Calculated properties

Formula & Symmetry & Case & Theory & Remark & Result \\
\hline
Al$_{2}$Cu & I4/mcm, No. 140 & rhenium diffusion by exchange with a vacancy, on Al's site, paired with a vacancy of Al & DFT (r2SCAN) & - & Bader charge on Re in the most stable configuration -1.84 e; magnetic moment of the rhenium atom in the minimum-energy configuration 0 μ_B; ground-state relaxation volume -8.8 Å^3; shortest Re-Al distance in the lowest-energy state 2.51 Å; shortest Re-Cu distance in the lowest-energy state 2.69 Å \\
hexagonal La2O3 & P-3m1 & interstitial O next to interstitial O, charge -1, spin 1/2, about C1 symmetry, nucleus: La with 8 O at 2.34 to 2.87 Å, 2.71 Å from the atom with the most spin & DD-PBE0 on HSE06 geometries & this charge is never the stable one & net spin within the atom's Voronoi cell -0.005 electrons \\
a-InGaZnO (In:Ga:Zn = 2:3:1) & - & O atom (bonded to 2 Ga and 1 Zn at 1.83 to 1.96 Å), defect-free, quenched sample 3 & r2SCAN with semicore states & such values missed their lab check; a learned potential made the glass & ¹⁷O quadrupole coupling constant (C_Q) 5.00 MHz \\
interstitial-type O defect near the boundary of non-crystalline ZrO$_{2}$ on non-crystalline SiO$_{2}$ & - & 0.6 Å into the amorphous ZrO2 from interface 1, bonded to 2 O at charge +2, bonded to 2 Si + 1 Zr at charge -2 & hybrid DFT (HSE06) & one site in one model; a metastable level; includes a wider rearrangement of the stack; the defect moves or rebonds away from this site; not converged with the cell's size; its depth differs with its charge; this method missed its lab check; includes rebonding & mass-weighted displacement ΔQ between charge states 0 and -1 21.8 amu^½ Å \\
C_O-H complex near the a-HfO$_{2}$/a-InGaZnO$_{4}$ interface & - & 3.1 Å into the amorphous InGaZnO4 from interface 1 & DFT (r2SCAN) & one site in one model; one charge is only metastable; the passivant doesn't stay bonded at the defect; includes a wider rearrangement of the stack; its depth differs with its charge; the same calculation in HSE06 missed its lab check & +3/+2 trap level above the valence band edge of amorphous InGaZnO$_{4}$ 3.23 eV \\
a Ge vacancy near the interface of HfO2 on Ge(001) & - & 3.2 Å into the Ge from interface 1, the upper (001) face of Ge against HfO2, at a site bonded to 4 Ge & TASK & one site in one model; includes a wider rearrangement of the stack; not converged with the cell's size; an unsure charge correction; the same calculation in HSE06 missed its lab check & +1/-1 CTL with respect to the VBM of Ge 0.62 eV \\
wurtzite AlN & P63mc & Li on Al's site next to interstitial H, charge +1, spin 1, about Cs symmetry, nucleus: N with 3 Al at 1.85 to 1.86 Å and 1 Li at 1.90 Å, 3.37 Å from the atom with the most spin & DD-PBE0 on HSE06 geometries & the ground state is unsure & ¹⁴N isotropic hyperfine coupling constant 1.64 MHz; nitrogen-14 anisotropic hyperfine parameter (A∥ − a)/2 1.04 MHz; quadrupolar coupling constant C$_{Q}$ for nitrogen-14 -0.20 MHz; net spin within the atom's Voronoi cell 0.059 electrons \\
Ni(acac)2–O$_{2}$–H$_{2}$ thermal ALD process for Ni on Ni(111) & - & doses: 10 Pa for 2 s then 100 Pa for 10 s then 100 Pa for 10 s, with 5 s purges, acac: acetylacetonate & a mean-field microkinetic model on rev-vdW-DF2 (worse than guessing on published processes) & this model missed its lab check; may miss an oxide, with no Hubbard U; the model has no sink for the precursor's carbon, so any that stays limits growth; the precursor may go on decomposing, so the real window may end far lower; the film may be impure & lower limit of the ALD temperature window (scanned from 50 to 400 °C) 100 °C \\
amorphous oxide of In and Ga in the atomic ratio 3:1 & - & O atom (neighbours Ga at 1.82 Å (which has 4 O), In at 2.23 Å (5 O), In at 2.24 Å (5 O)), defect-free, quenched sample 3, 1 eV broadening, energy scale calibrated to ZnO's measured peak & r2SCAN with half a core hole & not checked against measurements; a learned potential made the glass & σ$_{peak}$ (O K-edge absorption, 1st of 4 peaks) 1.02 Mb; oxygen K-edge photoabsorption cross section at peak 2 of 4 1.10 Mb; O K-edge NEXAFS cross section at the 3rd of 4 maxima 1.01 Mb; O K-edge XAS intensity at the top of peak 4 of 4 (as a cross section) 0.48 Mb \\
θ-Al$_{2}$O$_{3}$ & C2/m, No. 12 & complex formed by a vacancy on the oxygen sublattice and gallium on the aluminum site ($\mathrm{V_{O}}$–$\mathrm{Ga_{Al}}$), charge +1, spin 1/2, on the Al site with 4 O at a mean 1.77 Å and the O site with 3 Al at a mean 1.83 Å, about Cs symmetry, nucleus: O with 2 Al at 1.75 to 1.87 Å and 1 Ga at 1.83 Å, 1.83 Å from the atom with the most spin, mean of 2 alike & hybrid DFT (HSE06) & this charge is never the stable one & smallest-magnitude principal value of the ¹⁷O hyperfine tensor -24.5 MHz; ¹⁷O A-tensor eigenvalue of intermediate magnitude -24.8 MHz; oxygen-17 hyperfine interaction tensor eigenvalue farthest from zero -57.9 MHz; core correction A$_{1c}$ to the ¹⁷O Fermi-contact hyperfine coupling 8.43 MHz \\
TiO$_{2}$(101) (anatase), bare & - & reaction SiH(NMe2)3 → SiH(NMe2)2* + NMe2* (dissociative adsorption), 1.16 nm² cell & r2SCAN+rVV10 & - & calculated E$_{LUMO}$ − E$_{HOMO}$ of the thin slab before the step (surface states counted) 2.89 eV; calculated transition-state bandgap of the thin slab with surface states included 0.56 eV; calculated final-state thin-slab band gap (products adsorbed, surface states included) 1.21 eV \\
WCl$_{5}$* → WCl$_{4}$* + Cl* on H-precovered, Si-terminated tetragonal WSi$_{2}$(112) (7.2 H/nm²) & - & 1.24 nm² cell & optB88-vdW//rev-vdW-DF2 & the same calculation in rev-vdW-DF2 missed its lab check on clean surfaces' barriers; the surface itself rearranges; the layer rearranges into a higher form than its reference, and a lower one may exist & transition-state energy relative to the gas-phase reactant -1.26 eV; TS energy shift, covered minus clean surface, gas-referenced 1.54 eV \\
hydroxylated (101) face of α-cristobalite SiO$_{2}$ with 4.9 OH nm⁻² present as single silanols & - & band of the antisymmetric Hf-O stretch of O bonded to C and Hf (one mode per cell) at the reacting site after the step O-Hf(OMe)3* → O-HfH(OMe)2* + H2C=O (earlier: Hf(OMe)4 monomer binds at O-H and loses OMe as MeOH), 1.6 nm² cell & r2SCAN+rVV10 & the product may have lower forms; less sure, as it couples to atoms that were held & fraction of the band's vibrational character from the assigned motion 61 % \\
AlRh & Pm$\bar{3}$m, No. 221 & manganese on the rhodium site ($\mathrm{Mn_{Rh}}$), rich limits set by the pure elements or spontaneous vacancies, ignoring other compounds & DFT (r2SCAN) & not checked against measurements & Mn impurity formation energy in the Rh-rich limit, referenced to bulk Mn 1.73 eV; Mn impurity formation energy in the Al-rich limit, referenced to bulk Mn -0.05 eV \\
cubic GaSb & - & titanium on the gallium site ($\mathrm{Ti_{Ga}}$), in its lowest form at each charge & DD-r2SCAN & not checked against measurements & relaxation volume in charge state 0 8.1 Å^3; min. slope of formation energy vs. (001) biaxial tensile strain across orientational variants of the defect, charge 0 -42 meV/%; max. slope of formation energy vs. (001) biaxial tensile strain across orientational variants of the defect, charge 0 -13 meV/%; rate of change of the formation energy with uniaxial-stress tensile strain along [110], q = 0, lowest value over orientations -20 meV/%; strain derivative of the defect formation energy for uniaxial stress along [110] (tensile strain positive), charge state 0, maximum over defect orientations -6 meV/% \\
O-deficient site (V_O) with added H close to the a-Al$_{2}$O$_{3}$/a-SiO$_{2}$ interface & - & 0.5 Å into the amorphous SiO2 from interface 1 & hybrid DFT (HSE06) & one site in one model; includes a wider rearrangement of the stack; the passivant doesn't stay bonded at the defect; an unsure charge correction; its depth differs with its charge; not checked against measurements & binding energy relative to interstitial H 4.3 Å into amorphous SiO$_{2}$, bound positive, Fermi level at the amorphous Al$_{2}$O$_{3}$ valence band edge 0.19 eV \\
bare (0001)-oriented β-Si$_{3}$N$_{4}$ surface & - & band of the torsion of CH3 bonded to N (mixed with the skeletal bend at Si bonded to three C and N; one mode per cell) at the reacting site after the step SiMe3(NMe2) → SiMe3* + NMe2*, 1.5 nm² cell & DFT (PBEsol) & such values missed their lab check in r2SCAN+rVV10; the product may have lower forms; less sure, as it couples to atoms that were held & band position (harmonic approximation) 351 cm⁻¹ \\
bixbyite In$_{2}$O$_{3}$ & Ia$\bar{3}$, No. 206 & yttrium on the indium site ($\mathrm{Y_{In}}$), on the In site with 6 O neighbours at a mean 2.19 Å, net spin 1 μB at charge +1 and 0 μB at charge 0 & HSE06 + one-dimensional multiphonon theory & the host also self-traps holes; from an extrapolated curve; such values missed their lab check badly, and real capture can be far faster & direct MPE hole capture cross section at 300 K (initial charge 0) 1.5e-17 cm²; direct MPE hole capture cross section at 150 K (initial charge 0) 1.1e-18 cm²; direct MPE hole capture cross section at 450 K (initial charge 0) 5e-17 cm²; C$_{p}$ (300 K, direct multiphonon capture, defect charge q = 0 before capture) 8.1e-11 cm³/s; activation energy of the hole capture cross section near 300 K for charge state 0 0.09 eV \\
gaseous HfCpBr2 & - & name: dibromo(cyclopentadienyl)hafnium & G0W0@ωB97X-D3(BJ)//ωB97X-D3(BJ) & not checked against measurements & IE of occupied level 13, numbered from the top with degenerate levels merged 18.7 eV; IE of occupied level 14, numbered from the top with degenerate levels merged 23.1 eV; IE of occupied level 15, numbered from the top with degenerate levels merged 23.3 eV; IE of occupied level 16, numbered from the top with degenerate levels merged 27.8 eV \\
interstitial Mo in a-C:H (36 at.% H) & - & charge 0, mean over cells' lowest sites & DFT (r2SCAN) & not checked against measurements; the glass is a bond-switching model; an electronic state is unsure & E$_{sol}$ vs. bulk Mo 1.91 eV \\
gaseous InMe2(NHMe) & - & name: dimethyl(methylamido)indium & G0W0@ωB97X-D3(BJ)//ωB97X-D3(BJ) & not checked against measurements & IE of occupied level 2, numbered from the top with degenerate levels merged 9.5 eV; IE of occupied level 3, numbered from the top with degenerate levels merged 10.3 eV; IE of occupied level 4, numbered from the top with degenerate levels merged 12.8 eV; IE of occupied level 5, numbered from the top with degenerate levels merged 13.7 eV; IE of occupied level 6, numbered from the top with degenerate levels merged 14.0 eV; IE of occupied level 7, numbered from the top with degenerate levels merged 14.3 eV \\
wurtzite GaN & P6$_{3}$mc, No. 186 & complex formed by oxygen on the nitrogen site and manganese on the gallium site ($\mathrm{O_{N}}$–$\mathrm{Mn_{Ga}}$), charge +1, spin 2, about Cs symmetry, nucleus: Ga with 4 N at 1.94 to 1.98 Å, 3.24 Å from the atom with the most spin & hybrid DFT (HSE06) & - & ⁶⁹Ga quadrupole coupling constant 8.73 MHz; η$_{EFG}$ 0.12; net spin within the atom's Voronoi cell 0.007 electrons; integrated s spin density inside the atomic PAW sphere 0.003 electrons; p contribution to the site's PAW-sphere spin magnetisation 0.005 electrons \\
surface reaction cyclo[C(CH$_{2}$CH$_{3}$)(SiI$_{2}$)CHCHCHCH](ads) → EtCp(ads) + SiI$_{2}$(ads) on CoSi$_{2}$(110) with mixed Co/Si termination & - & - & optB88-vdW//rev-vdW-DF2 & the same calculation in rev-vdW-DF2 missed its lab check & forward activation barrier from the adsorbed reactant 0.61 eV \\
single nickel adatom at the B-type step edge, with its triangular microfacet, on copper (111) & - & - & r2SCAN+rVV10 & - & closest Cu contact distance at the base of the step 2.34 Å; atoms-in-molecules (Bader) charge at the step foot 0.05 e; Hirshfeld local magnetic moment magnitude at the bottom of the step 0.96 μ_B \\